Simulation summary

formula & symmetry & theory & real permittivity ε′ at 633 nm & ε″(633 nm) \\
\hline
Pt$_{8}$Ti$_{2}$Ge & Immm & DFT (r2SCAN) & 12 & 32 \\
Sn$_{4}$Ni$_{4}$Sc$_{3}$ & Immm & DFT (r2SCAN) & 2.3 & 16 \\
Pt$_{2}$SrSi & P6$_{2}$22 & DFT (r2SCAN) & 2.9 & 10 \\
Au$_{5}$CuSi & P4/mmm & DFT (r2SCAN) & -15 & 9.3 \\
HgAu$_{2}$K$_{6}$O & C2/m & DFT (r2SCAN) & 2.9 & 4.0 \\
CuNi$_{4}$Ca & F$\bar{4}$3m & DFT (r2SCAN) & -5.7 & 21 \\
PtIrVNb & Pmmm & DFT (r2SCAN) & 7.8 & 31 \\
BaPt6B4 & P-3m1 & DFT (r2SCAN) & 2.2 & 21 \\
PtRu$_{2}$La$_{6}$Cl$_{3}$ & C2/m & r²SCAN+rVV10 & 7.0 & 11 \\
LaNi2Al2 & Fddd & DFT (r2SCAN) & -3.3 & 14 \\
Cu$_{3}$Se$_{4}$ & C2/m & DFT (r2SCAN) & -4.2 & 9.7 \\
WTa$_{3}$ & Cmcm & DFT (r2SCAN) & -0.54 & 13 \\